Calculated properties

According to PET-OMat-S+D3(BJ) (machine-learned potential), the (100) surface of In3GaAl2N6 (C2) (5.0 Å film) has a surface energy γ of 2.1 J/m².

According to DFT-PBEsol, the (11-20) surface of FrPbCO3F (P-6m2) (10.8 Å film) (remark: doubtful: the cells may differ in a second way, such as a distortion that only some of them made, so their differences needn't come from the stated change) has a surface energy γ of 0.2 J/m².

At the DFT-HSE06 level, the (110) surface of Mn3Pt2Ni5 (Pmmm) (8.4 Å film) (remark: doubtful: it includes the strain energy of another functional's geometry) shows a surface energy γ of 1.6 J/m².

At the DFT-PBEsol level, the (010) surface plane of Sb$_4$Sc$_5$Se (Immm) (8.6 Å film) shows a surface energy γ of 0.6 J/m².

At the DFT-PBEsol level, the (110) surface plane of Fe$_8$Ni (I4/mmm) (11.9 Å film) shows a surface energy γ of 2.9 J/m².

According to HISS, the (100) surface of WPt5 (Cmmm) (7.8 Å film) (remark: doubtful: it includes the strain energy of another functional's geometry) has a surface energy γ of 2.4 J/m².

At the DFT-PBEsol level, the (010) surface plane of chromium(III) oxide (Cr$_2$O$_3$) (Immm) (5.8 Å film) (remark: not the ground state) shows a surface energy γ of 1.2 J/m².

At the LDA+SOC level, the (110) surface of Y2TeSe (P4mm) (14.5 Å film) shows a surface energy γ of 0.6 J/m².

According to DFT-r2SCAN, the (100) surface plane of Te$_4$V (P4/mcc) (12.7 Å film) (remark: doubtful: it includes the strain energy of another functional's geometry) has a surface energy γ of 0.1 J/m².

According to DFT-r2SCAN, the (010) surface plane of ordered In$_{0.75}$Ga$_{0.25}$P$_{0.75}$Sb$_{0.25}$ (Amm2) (8.4 Å film) has a surface energy γ of 0.7 J/m².

At the DFT-r2SCAN level, the (11$\bar{2}$0) surface plane of ordered In$_{0.6}$Ga$_{0.4}$P$_{0.2}$Sb$_{0.8}$ (R3m) (6.6 Å film) shows a surface energy γ of 0.4 J/m².

At the DFT-PBEsol level, the (110) surface plane of OSZn$_2$ (I$\bar{4}$2d) (3.5 Å film) shows a surface energy γ of 0.5 J/m².

At the SevenNet-l3i5 (machine-learned potential) level, the (110) surface of Be2SeTe (I-42d) (7.6 Å film) shows a surface energy γ of 0.4 J/m².

According to PET-OMAD-S (machine-learned potential), the (100) surface of ScNbSi (P4/nmm) (5.8 Å film) has a surface energy γ of 2.0 J/m².

According to DFT-r2SCAN, the (100) surface of Ta6CrRu (I4/mmm) (6.7 Å film) has a surface energy γ of 2.9 J/m².

According to DFT-HSE06, the (110) surface plane of AlAu$_2$ (Fm$\bar{3}$m) (17.0 Å film) (remark: doubtful: it includes the strain energy of another functional's geometry) has a surface energy γ of 0.9 J/m².

At the DFT-HSE06 level, the (100) surface plane of Ag$_3$Ba$_2$S$_2$Se$_2$ (I4/mmm) (9.5 Å film) (remark: doubtful: it includes the strain energy of another functional's geometry) shows a surface energy γ of 0.4 J/m².

According to PET-OMat-S (machine-learned potential), the (110) surface plane of CaNaP (F$\bar{4}$3m) (4.7 Å film) has a surface energy γ of 0.5 J/m².

At the DFT-PBEsol level, the (100) surface plane of Cu$_2$Pd$_5$Sb (I4/mmm) (10.1 Å film) shows a surface energy γ of 1.6 J/m².

At the DFT-r2SCAN level, the (001) surface plane of CuRu$_6$Ta$_5$ (Immm) (19.7 Å film) shows a surface energy γ of 2.6 J/m².

According to DFT-HSE06, the (001) surface plane of Al$_2$GeO$_5$ (Cmcm) (9.4 Å film) has a surface energy γ of 1.4 J/m².

At the HISS level, the (100) surface plane of Pb$_3$Se$_4$Sn (I4/mmm) (12.1 Å film) (remark: doubtful: it includes the strain energy of another functional's geometry) shows a surface energy γ of 0.1 J/m².

At the TM level, the (001) surface plane of MgSnSr (Pnma) (4.4 Å film) (remark: doubtful: it includes the strain energy of another functional's geometry) shows a surface energy γ of 0.8 J/m².

At the DFT-r2SCAN level, the (100) surface of Ti2RuB2 (P4/mbm) (11.6 Å film) shows a surface energy γ of 3.7 J/m².